First-principles data

## In2Ga2STe3 (P3m1, no. 156), (0001) biaxial strain, ε = -1.5%
r2SCAN+D4 results
calculated band gap: 0.86 eV

## Mg4InSn (P4/mmm)
MS-B86bl results
density of states within about 0.2 eV of the Fermi level: 0.311 states/eV per atom

## Y6TeO12 (R-3, no. 148)
GGA-PBEsol results
lowest optical phonon at the zone centre (negative if imaginary): 117.3 cm⁻¹

## TiNb2N3 (P63mc)
TM results
calculated band gap: 0.00 eV